DFT results

Compound	Space group	Method	Remark	Mean electron mass [electron masses]
IrCsRb2Cl6	I4/m, tetragonal	HSE06	doubtful	0.90
Ca2GeSe3	P-3m1	OFR2	-	0.27
AgBGeO4	I-4, tetragonal	r²SCAN	-	0.41
CsRbNa2Se2	P4mm	PBEsol	-	0.24
ZnAg2SiTe4	I-4, tetragonal	HSE06	-	0.13
PbSrSO6	P312, trigonal	r²SCAN	-	0.45
Li2H6S3O	Cm, monoclinic	r²SCAN+D3(BJ)	-	0.60
SrBa2Br6	P-62m, hexagonal	PBEsol+D3	-	0.50
Zn2SnGeO6	R3	r²SCAN+rVV10	-	0.24
PdRbCsH2	R3m, rhombohedral	N12	-	0.81
MgZn4S3Te2	Cm	r²SCAN	-	0.18
Bi3SbS4Te2	Pm	optB86b-vdW	doubtful	0.17